{"compound": "Zr₃Cu₄Si₄", "space_group": "No. 12", "system": "W replacing Zr (12-fold site), 1 in 9", "method": "TASK", "density of states within about 0.4 eV of the Fermi level [states/eV per atom]": 0.374}
{"compound": "Ta2V3Sn", "space_group": "P63/mmc", "method": "GGA-PBEsol", "density of states within about 0.4 eV of the Fermi level [states/eV per atom]": 1.096, "shear modulus (Hill average) [GPa]": 55.61, "Young's modulus (Hill average) [GPa]": 152.2, "elastic constant C11 [GPa]": 254.5, "elastic constant C12 [GPa]": 160.6, "elastic constant C13 [GPa]": 145.6}
{"compound": "OsAl₂B₂", "space_group": "No. 127", "method": "r²SCAN", "formation energy [eV/atom]": -0.27}
{"compound": "SrMg2PtIn", "space_group": "I4mm", "method": "vdW-DF2", "density of states within about 0.4 eV of the Fermi level [states/eV per atom]": 0.539}
{"compound": "Sc4MnAl3", "space_group": "P4/mmm", "method": "GGA-PBEsol", "volume [Å³/atom]": 18.0}
{"compound": "(11-20)-oriented MgZnS₂ surface", "space_group": "No. 156", "system": "5.8 Å film", "method": "r²SCAN", "surface energy [J/m2]": 0.58}
{"compound": "ScCuIn", "space_group": "No. 157", "system": "neutral In on the Sc site, 27-atom cell, from the pure elements", "method": "r²SCAN", "formation energy [eV]": 1.51}
{"compound": "Ta₅TiFe₂", "space_group": "No. 115", "method": "r2SCAN-L", "density of states within about 0.4 eV of the Fermi level [states/eV per atom]": 0.889}